Calculated properties

Formula; System; Functional; Remark; Result
amorphous SiO₂ with a methylated surface, used as a model of SiOCH, having 2.8 Si-CH₃ and 1.4 OH per square nanometer; bis(cyclopentadienyl)nickel adsorbed, 1.45 nm² supercell; transition-state theory on optB88-vdW//r2SCAN+rVV10; "not checked against measurements; one patch of a glass that a learned potential made; the slab may have a lower form"; "Arrhenius activation energy of molecular desorption (250 °C) 0.67 eV; log10 of the rate constant of molecular desorption in s⁻¹ (150 °C) 8.4; log10 of the rate constant of molecular desorption in s⁻¹ (250 °C) 9.9; log10 of the rate constant of molecular desorption in s⁻¹ (350 °C) 11.0; log10 of the rate constant of molecular desorption in s⁻¹ (450 °C) 11.7"
amorphous HfO₂ with 6.7 OH/nm²; "tetrakis(dimethylamido)hafnium adsorbed on a full inhibitor layer of p-toluidine (bound by toluidine + OH* → C7H8N* + H2O; 4.2 per nm²), less one molecule per cell,, 1.19 nm² supercell"; transition-state theory on HSE06-D3(BJ)//r2SCAN+rVV10; "not checked against measurements; one patch of a glass that a learned potential made; with estimated vibrations"; "Arrhenius activation energy of molecular desorption (250 °C) 0.80 eV; log10 of the rate constant of molecular desorption in s⁻¹ (150 °C) 9.5; log10 of the rate constant of molecular desorption in s⁻¹ (250 °C) 11.4; log10 of the rate constant of molecular desorption in s⁻¹ (350 °C) 12.6"
W(110)-(2×1)-O (0.5 ML, threefold hollow sites); "HfCl4 adsorbed on a full inhibitor layer of aniline (bound by aniline → C6H6N* + ½ H2; 3.5 per nm²), less one molecule per cell,, 1.70 nm² supercell"; transition-state theory on r2SCAN+rVV10; "not checked against measurements; the inhibitors move aside, over an unknown barrier; with estimated vibrations"; "Arrhenius activation energy of molecular desorption (250 °C) 0.79 eV; log10 of the prefactor of molecular desorption in s⁻¹ (250 °C) 17.2; log10 of the rate constant of molecular desorption in s⁻¹ (150 °C) 7.8; log10 of the rate constant of molecular desorption in s⁻¹ (250 °C) 9.6; log10 of the rate constant of molecular desorption in s⁻¹ (350 °C) 10.8"
TiN (100), bare; "MoCl5 adsorbed on a full inhibitor layer of acetone (bound by acetone → C3H5O* + ½ H2; 3.4 per nm²), less one molecule per cell,, 1.78 nm² supercell"; transition-state theory on optB88-vdW//r2SCAN+rVV10; "not checked against measurements; with estimated vibrations"; "Arrhenius activation energy of molecular desorption (400 °C) 3.71 eV; log10 of the rate constant of molecular desorption in s⁻¹ (250 °C) -16.5; log10 of the rate constant of molecular desorption in s⁻¹ (400 °C) -8.5; log10 of the rate constant of molecular desorption in s⁻¹ (550 °C) -3.5"
Ru(0001) with 1 ML of H in fcc hollow sites; tricarbonyl(2,3-dimethylbutadiene)ruthenium adsorbed, 1.01 nm² supercell; transition-state theory on optB88-vdW//r2SCAN+rVV10; "not checked against measurements; another reaction may be faster"; "Arrhenius activation energy of molecular desorption (250 °C) 0.63 eV; log10 of the rate constant of molecular desorption in s⁻¹ (150 °C) 9.8; log10 of the rate constant of molecular desorption in s⁻¹ (250 °C) 11.3; log10 of the rate constant of molecular desorption in s⁻¹ (350 °C) 12.3; log10 of the rate constant of molecular desorption in s⁻¹ (450 °C) 12.9"